First-principles data

LaAgO2 (space group R-3m)
functional: PET-OMat-S (machine-learned potential)
atomic volume: 16.2 Å^3/atom